Calculated properties

Crystal; Space group; Case; Theory; Remark; Result; experimental value
ordered Hf0.25Zr0.75O2; P-4m2; biaxial ε∥ = +1.6%, (110) plane; PBEsol; -; strain normal to the (110) plane -0.663 %; -
BeZnS2; P3m1; -; PBE+D3(BJ); -; volume 16.7 Å³ per atom; -
ordered Zr0.25Ti0.75O2; Cm; biaxial ε∥ = +3%, (010) plane; PBEsol; -; theoretical smallest direct gap 2.803 eV; -
Pb2CuTeO6; I4/m; biaxial ε∥ = +2%, (001) plane; PBE+U; -; largest spin moment on one atom 0.731 μB; -
wurtzite magnesium selenide; -; +5.4% shear deformation between [0001] and [11-20]; PBEsol; -; theoretical smallest direct gap 2.429 eV; unstrained MgSe (zinc blende, F-43m): band gap = 4.05 eV (300 K)
VNbO5; Pm; -; LDA; -; hole mass (harmonic mean over directions) 2.014 m_e; -
TiTaRu2; Fm-3m; -; PET-OMAD-S (machine-learned potential); -; volume 14.8 Å³ per atom; -
BaSnO2; P4mm; -; r2SCAN; -; "elastic constant C33 35.00 GPa; elastic constant C44 38.64 GPa"; -
BiInO2S; I4mm; -; PBE+D4; doubtful: it includes the strain energy of another functional's geometry; formation energy -1.02 eV per atom; -
SrCaO2; P-6m2; -; MACE-MPA-0 (machine-learned potential); -; volume 15.9 Å³ per atom; -
Pb4SnS3Te2; I4mm; -; LDA; -; "lattice constant a 4.304 Å; lattice constant c 30.13 Å; density 7.729 g/cm³; mean distance to the nearest neighbour 2.892 Å"; -
Hf2CoPt3Si4; P-4m2; -; LAK; -; magnetic moment 0.06 μB per atom; -
CoAg; Pm-3m; -; PBE; -; formation energy 0.56 eV per atom; -
Ba3CrTaO7; I4mm; -; r2SCAN; -; magnetic moment 0.00 μB per atom; -
Zn3S2Se; I-4m2; -; LDA; -; theoretical band gap 1.68 eV; -
Mo4Ag; Fmmm; -; PET-MAD-S 1.6 (machine-learned potential); -; bulk modulus 174 GPa; -
LaV2GeSi; Imma; -; PBE; -; volume 19.2 Å³ per atom; -
NbMoS4; P-6m2; lattice parameters set to NbMoSe4 values; r2SCAN; -; density of states within about 0.2 eV of the Fermi level 0.516 states/eV per atom; -
ordered In0.25Al0.75N; P3m1; at 2 gigapascals; PBE; -; hole mass (harmonic mean over directions) 0.733 m_e; -
TlGeI3; R3m; +1.6% uniaxial strain along [0001]; r2SCAN; -; volume 44.2 Å³ per atom; -
FeCoB; Fmmm; biaxial ε∥ = +1.6%, (100) plane; PBE; -; theoretical band gap 0.00 eV; -
InAlS3; Cm; uniaxially strained by -1% along [010]; PBE+D3(BJ); -; static dielectric constant 21.4; -
ordered Sn0.5Si0.5Ge2Pb; Amm2; biaxial ε∥ = -1.5%, (010) plane; PBE; doubtful: the average over energy may be far from the value at the Fermi level itself, and can even change the other way; density of states within about 0.2 eV of the Fermi level 0.116 states/eV per atom; -
hexagonal trilithium antimonide; P63/mmc; -; GW (G₀W₀@PBE); -; theoretical band gap 1.10 eV; band gap = 1.0 eV (hexagonal, n-type)
Ba2TiSnO6; P4/mmm; biaxial ε∥ = -1.5%, (001) plane; PBEsol; -; volume 13.0 Å³ per atom; -
Fe3CoMnNi; P4mm; +3.6% shear strain between [001] and [110]; LDA; doubtful; magnetic moment 0.54 μB per atom; -
SiGe; Pm; -; PBEsol; -; theoretical smallest direct gap 0.400 eV; -
In3PAs2; Imm2; -; SevenNet-l3i5 (machine-learned potential); -; "shear modulus (Hill average) 24.77 GPa; Young's modulus (Hill average) 63.86 GPa; Poisson's ratio (Hill average) 0.289; Vickers hardness (empirical estimate) 3.741 GPa; longitudinal speed of sound in a polycrystal 4.052 km/s; transverse speed of sound in a polycrystal 2.207 km/s"; -
MgHf2O5; Cmcm; -; PBE; -; theoretical smallest direct gap 5.022 eV; -
LuScTa2O8; C2; biaxial ε∥ = -2%, (001) plane; PBE; doubtful; electron effective mass 1.44 electron masses; -
NdS (neodymium monosulfide); Fm-3m; +2.4% [001] uniaxial strain, lateral dimensions fixed; PBEsol+U; -; magnetic moment 1.62 μB per atom; -
InLiSe; P4/mmm; -; PBE; -; bulk modulus 24 GPa; -